Simulation summary

Within RPBE//r²SCAN+rVV10, the etch step (*O)SiF3 + HF(g) + H2O(g) → *OH + H2O(g) + SiF4(g) (HF breaking the last Si-O back bond, with H2O as the proton's relay; once the site has reacted with 2 HF) on amorphous SiO2 with 1.4 free OH per nm² (at the Si that starts bonded to F at 1.56, F at 1.57, F at 1.58 and O at 1.59 Å, whose 1.59 Å bond breaks, 1.45 nm² cell) (remark: r2SCAN+rVV10 missed its lab check on barriers; a higher saddle may lie on the way; one patch of a glass that a learned potential made; one site of one small amorphous model; the saddle covers only a later part of the step; the surface is metastable, as it has a lower form) is found to have a ΔE$_{TS}$ vs. isolated reactants of 0.51 eV.
Within r²SCAN, an In atom (bonded to 5 O; 2.67 Å from the defect) at an O vacancy holding one H (charge -1; as H on metal; the missing O was bonded to 2 In and 2 Ga; nearest metals Ga at 1.9 Å, Ga at 2.4 Å, In at 2.5 Å, In at 2.6 Å and In at 2.7 Å) in amorphous oxide of In and Ga in the atomic ratio 1:2 (remark: not checked against measurements; a learned potential made the glass; metals trap two of the electrons, and in HSE06 such forms are almost never as stable as charge +1; without the cell's charged background, about 0.2 eV higher per unit of positive charge; with the core hole its sign may differ) is found to have an In 1s binding energy shift without final-state effects, relative to the In average in the defect-free film of 0.09 eV and an In 1s binding energy shift without final-state effects, relative to the same atom in the absence of the defect of 0.12 eV.
The I2 stacking fault on (0001) in Re (space group P63/mmc) (under 3% compressive strain along the plane's normal, counting the work against that constant stress) was studied in r²SCAN (remark: rough), where its expansion normal to the fault plane equals 0.01 Å.
An O atom (bonded to 1 In and 2 Ga; 2.08 Å from the defect) at interstitial H (charge -1; as a hydroxyl; nearest metals Ga at 2.4 Å, In at 2.7 Å, Ga at 2.7 Å, In at 2.9 Å and Ga at 3.2 Å) in amorphous InGaZnO4 (cooled at 3 K/ps) was studied in HSE06 on r²SCAN geometries (remark: such values missed their lab check; a learned potential made the glass; it may ionize in a larger cell; metals trap two of the electrons, and in HSE06 such forms are almost never as stable as charge +1), where its ¹⁷O C_Q equals 4.98 MHz.
the gas-phase reaction As(NHtBu)3 → As(NH2)(NHtBu)2 + Me2C=CH2 was studied in ωB97M(2)//PBE0-D3(BJ) (remark: not checked against measurements), where its molar enthalpy of reaction, Δ_rH_m, at 298 K equals 72.1 kJ mol⁻¹.
gaseous Si(CF3)2 (name: bis(trifluoromethyl)silicon) was studied in ωB97M-V//ωB97X-D3(BJ) (remark: not checked against measurements), where its vertical ionization potential equals 10.46 eV, its adiabatic IP (cation undergoes rearrangement) equals 7.88 eV, its vertical first electron affinity equals 1.93 eV and its anion VDE equals 2.45 eV.
Within DD-PBE0, a V_O+2H complex in a-InGaZnO (In:Ga:Zn = 1:1:4) (site mean, E$_F$ set to the CBM, μ values = ½E(O$_2$) and ½E(H$_2$)) (remark: a learned potential made the glass; not checked against measurements) is found to have an E$_{form}$, charge state +2 of 3.60 eV and an E$_{form}$, charge state 0 of 3.65 eV.
Within rev-vdW-DF2, solid C3H6Cl6Ge3 (SMILES [Cl][Ge]1([Cl])[CH2][Ge]([Cl])([Cl])[CH2][Ge]([Cl])([Cl])[CH2]1) (molecular solid, P$\bar{1}$, 2 f.u. per primitive cell, assumed isostructural with the silicon analogue) is found to have an average Ge–Cl bond length of 2.172 Å, an average Ge–C bond length of 1.954 Å, a shortest intermolecular chlorine–hydrogen contact distance of 2.81 Å, a shortest intermolecular d(Cl···Cl) of 3.49 Å and a shortest intermolecular germanium–chlorine contact distance of 4.10 Å.
the aqueous-phase reaction [Cu(H$_2$O)$_6$]²⁺ + C$_3$H$_4$N$_2$ → [Cu(C$_3$H$_4$N$_2$)(H$_2$O)$_4$]²⁺ + 2 H$_2$O (ligand, in any protonation state: imidazole) was studied in ωB97M-V/C-PCM//B3LYP-D4 with no outer waters (remark: the same calculation in ωB97M-V/SMD missed its lab check), where its common logarithm of the equilibrium binding constant at 25 °C equals 6.6.
Within LAK on r²SCAN geometries, a Zn atom (bonded to 4 O; 3.61 Å from the defect) at interstitial H (charge -1; as H on metal; nearest metals Zn at 1.6 Å, Zn at 1.7 Å, Zn at 2.7 Å, Zn at 2.8 Å and In at 2.8 Å) in amorphous In-Zn oxide (In:Zn = 1:5) (remark: such values missed their lab check; a learned potential made the glass; usually not the lowest form at this charge) is found to have a ⁶⁷Zn C_Q of 24.9 MHz.
Within rev-vdW-DF2//r²SCAN+rVV10, (2,4-dimethylpentadienyl)(ethylcyclopentadienyl)ruthenium adsorbed on a full inhibitor layer of butanal (bound by butanal → C4H7O* + ½ H2; 5.6 per nm²) on clean TiN(100) (A = 1.78 nm² per cell) (remark: not checked against measurements) is found to have a ΔE$_{ads}$ for the molecularly adsorbed state (negative = stable) of -0.52 eV.
The reaction Ru(tmm)(CO)3 → Ru(tmm)(CO)2* + CO (Ru(tmm)(CO)3 = tricarbonyl(trimethylenemethane)ruthenium) at a full inhibitor layer of butanethiol (bound by BuSH + OH* → C4H9S* + H2O; 3.0 per nm²) on hydroxylated monoclinic ZrO2(-111), with 4.5 bridging OH per nm² (1.33 nm² cell) was studied in r²SCAN+rVV10 (remark: an unconfirmed saddle), where its TS bond length of the reacting Ru–O pair equals 2.58 Å and its TS bond length of the reacting Ru–C pair equals 2.71 Å.
Within harmonic free energies on r²SCAN+rVV10//rev-vdW-DF2, NH$_3$ on Mo(321) (in-plane cell area 1.11 nm²) (remark: rough, and ignores reactions) is found to have an equilibrium coverage at 200 °C and 10 Pa NH$_3$ of 0.9 per nm², an equilibrium coverage at 300 °C and 10 Pa NH$_3$ of 0.0 per nm² and an equilibrium coverage at 400 °C and 10 Pa NH$_3$ of 0.0 per nm².
Within r²SCAN+rVV10, a perovskite (SrHfO$_3$)_8 cell with Ga occupying 1 and Nb occupying 1 of the Hf positions (lowest-energy configuration found, relaxed to zero stress, space group P$\bar{1}$) (remark: not checked against measurements) is found to have an O character of the VBM of 0.96, a CBM Nb fraction of 0.61, a CBM Hf fraction of 0.22 and a CBM O fraction of 0.14.
missing O atom with 2 H atoms added, near the boundary of amorphous Al$_2$O$_3$ on amorphous In$_3$GaZn$_2$O$_8$ (at a depth of 0.4 Å in amorphous Al$_2$O$_3$ from interface 2) was studied in HSE (remark: one site in one model; a nearby site is lower; a lower state of another sort isn't counted; includes a wider rearrangement of the stack; a lower structure may be missing; the passivant doesn't stay bonded at the defect; the defect moves or rebonds away from this site; its depth differs with its charge; not checked against measurements), where its −ΔE for the capture of 2 free H atoms, E$_F$ at the VBM of a-In$_3$GaZn$_2$O$_8$ equals 8.96 eV and its total binding energy with respect to 2 isolated H atoms (positive = stable), Fermi level at the middle of the a-In$_3$GaZn$_2$O$_8$ band gap equals 6.69 eV.
CH$_3$CH(CH$_3$)O on Al-terminated γ-TiAl(110) was studied in RPBE//rev-vdW-DF2 (remark: the same calculation in rev-vdW-DF2 missed its lab check), where its formation energy referenced to gas-phase CH$_4$, H$_2$O and H$_2$ equals 1.84 eV.
oxygen vacancy in 1:2:1 amorphous In-Ga-Zn oxide (In:Ga:Zn cation ratio) (171-atom supercell, sample 4) was studied in r²SCAN + transition-state theory (remark: a learned potential made the glass; not checked against measurements; corrected for the glass's own relaxation), where its activation energy of the defect diffusion coefficient, charge +2, 100–400 °C equals 1.88 eV and its log10 of the pre-exponential factor of the diffusion coefficient in cm²/s, q = +2, from 100 to 400 °C equals -1.6.
the reaction Si$_2$H$_5$Cl(g) + e⁻ → SiH$_3$SiHCl(g) + H⁻(g) (parent molecule: chlorodisilane) was studied in r²SCAN-D4//ωB97X-D3(BJ) (remark: not checked against measurements), where its reaction threshold energy from thermochemistry at 0 K equals 2.88 eV.
Within ωB97M-V//ωB97X-D3(BJ), dissociative attachment (e + GaBr → Ga + Br⁻, gas phase) (remark: not checked against measurements) is found to have a reaction threshold energy from thermochemistry at 0 K of 0.85 eV.
Within r²SCAN, an O atom (bonded to 3 In; 3.99 Å from the defect) at an O vacancy (charge 0; the missing O was bonded to 2 In, 1 Ga and 1 Zn; nearest metals Ga at 1.5 Å, In at 1.9 Å, Zn at 2.0 Å, In at 2.6 Å and Ga at 3.0 Å) in amorphous InGaZnO_x (In/Ga/Zn molar ratio 3/1/2) (remark: such values missed their lab check; a learned potential made the glass) is found to have a ¹⁷O C_Q of 4.68 MHz and a quadrupolar asymmetry parameter η$_Q$ of 0.38.
Mo-site-doped 2H-MoS$_2$ (P63/mmc) with an atomic ratio V/(Mo + V) of 4.17% (7.7×10²⁰ cm⁻³) (bulk layered crystal, periodic array of neutral dopants, at the undoped r2SCAN+rVV10 lattice, site symmetry -6m2) was studied in r²SCAN+rVV10 (remark: not checked against measurements), where its avg. NN bond length at the V atom equals 2.351 Å, its V off-center displacement equals 0.00 Å and its average nearest-neighbor distance of the replaced atom in the undoped crystal equals 2.405 Å.
Within rev-vdW-DF2, SiClI$_3$* → SiClI$_2$* + I* on the Si-terminated NbSi$_2$(10$\bar{1}$2) surface (remark: not checked against measurements) is found to have a reaction energy relative to isolated adsorbed species, without coadsorbate interactions of -1.64 eV.
The point defect Pb$_{Al}$ in α-Al$_2$O$_3$ (space group R$\bar{3}$c) (charge +1, atom: O with 3 Al at 1.84 to 2.00 Å and 1 Pb at 2.03 Å, 2.0 Å from the defect) was studied in PBEsol ΔSCF on r²SCAN geometries (remark: such values missed their lab check), where its E$_B$(O 1s) − E$_B$(O 1s, perfect crystal) equals 0.66 eV.
the intermediate in the aqueous cleavage of the Ge-N bond of Ge(OH)3-NHGeH3 (a cluster model of germanium oxynitride) by HF with H3O⁺ (3 further explicit waters, etchant at 1 mol/L, its parts already together, associative path; at this point: adduct) was studied in ωB97M-V/SMD//B3LYP-D4, where its Ge-N WBO (bond to leaving group) equals 0.52, its central Ge atomic charge (IAO) equals 1.75 e, its q$_{IAO}$(leaving N) equals -0.86 e and its Ge-F WBO (newly formed bond) equals 0.47.
Within transition-state theory on r²SCAN+rVV10, a single Ru adatom on Cu(100) with a quarter monolayer of N (remark: not checked against measurements; the added element's arrangement is assumed; the prefactor is assumed, and may be tenfold off) is found to have a jump rate per path along the easiest diffusion direction at 25 °C of 0.0046 s⁻¹, a jump rate per path along the easiest diffusion direction at 100 °C of 6.4 s⁻¹, a jump rate per path along the easiest diffusion direction at 250 °C of 26000 s⁻¹ and a jump rate per path along the easiest diffusion direction at 400 °C of 2.8e+06 s⁻¹.
MoCl5 adsorbed on a full inhibitor layer of 1,2-ethanedithiol (bound by ethanedithiol → C2H4* + 2 S* + H2; 2.0 per nm²), less one molecule per cell, on bare W(110) (1.48 nm² cell) was studied in r²SCAN+rVV10 (remark: the inhibitors move aside, over an unknown barrier), where its shortest distance from the molecule's Cl to the surface's W equals 2.45 Å, its shortest distance from the molecule's Mo to the surface's W equals 2.65 Å, its precursor Mo height relative to the top of the undisturbed layer (highest heavy atom) equals 0.3 Å and its net Bader charge of the adsorbed molecule equals -1.66 e.
Within r²SCAN, an O atom (bonded to 1 In and 2 Ga; 2.84 Å from the defect) at an O vacancy holding one H (charge -1; as H on metal; the missing O was bonded to 3 In; nearest metals In at 1.7 Å, In at 1.9 Å, In at 2.4 Å, Ga at 3.4 Å and In at 3.4 Å) in amorphous oxide of In and Ga in the atomic ratio 1:1 (remark: not checked against measurements; a learned potential made the glass; metals trap two of the electrons, and in HSE06 such forms are almost never as stable as charge +1; without the cell's charged background, about 0.2 eV higher per unit of positive charge; with the core hole its sign may differ) is found to have an O 1s binding energy shift without final-state effects, relative to the O average in the defect-free film of 0.01 eV and an O 1s binding energy shift without final-state effects, relative to the same atom in the absence of the defect of 0.03 eV.
Within rev-vdW-DF2, an adlayer of atomic Cl on N-terminated ε-TaN(10-11) (1.12 nm² cell) is found to have a work function at an adsorbate density of 7.1 nm⁻² of 5.88 eV, an average Bader charge per adsorbate at a coverage of 7.1 nm⁻² of -0.55 e, a work function at an adsorbate density of 8.0 nm⁻² of 5.81 eV, an average Bader charge per adsorbate at a coverage of 8.0 nm⁻² of -0.55 e, a work function at an adsorbate density of 8.9 nm⁻² of 5.70 eV and an average Bader charge per adsorbate at a coverage of 8.9 nm⁻² of -0.54 e.
Within r²SCAN ΔSCF on r²SCAN+rVV10 geometries, an N atom (bonded to 3 C, and to Ti of the surface) of intact adsorbed NMe3 on clean C54 TiSi$_2$(001) surface (surface coverage 0.64 nm⁻²) (remark: not checked against measurements; the thin slab distorts; the surface is metastable, as it has a lower form) is found to have a core-level N 1s binding-energy shift (relative to N bonded to 3 C in gaseous NMe3, after adding the adsorbate-free surface's work function) of -0.22 eV, an initial-state part of the N 1s shift (relative to N bonded to 3 C in gaseous NMe3, after adding the adsorbate-free surface's work function) of 2.08 eV and a final-state (screening) part of the N 1s shift (relative to N bonded to 3 C in gaseous NMe3, after adding the adsorbate-free surface's work function) of -2.30 eV.
Within ωB97M-V/SMD//B3LYP-D4, Si-Si scission by F⁻(aq) (Si model cluster: SiF$_3$-SiH$_3$) (1 M etchant, 3 more waters treated explicitly, associative channel) (remark: this method missed its lab check; the change with temperature is unreliable) is found to have a ΔG‡ at 80 °C (maximum rise in G from the reactants or any prior minimum) of 75.7 kJ mol⁻¹ and a decadic logarithm of the Eyring–Polanyi rate per bond in s⁻¹ at 80 °C with etchant at 1 mol dm⁻³ of 1.7.
Within r²SCAN-D4//ωB97X-D3(BJ), gaseous OtBu (name: tert-butoxyl radical) (remark: this method's mean absolute error is over its lab check's limit) is found to have an EA_ad of 1.71 eV.
4H-SiC (P63mc) with a substitutional P concentration of 3.0×10²¹/cm³ (6.25% of Si lattice sites) (neutral dopants periodically arranged on quasi-cubic sites (4 C neighbors, symmetry 3m), undoped lattice constants from r2SCAN, SOC omitted) was studied in HSE06 on r²SCAN geometries (remark: not checked against measurements; another form is close in energy, and other methods may prefer it), where its rigid-band E$_F$ − E$_{CBM}$ of the pure host at equal electron concentration equals 0.547 eV and its rigid-band density of states at the Fermi level of the undoped host at the same electron concentration equals 1.1e+22 per eV per cm³.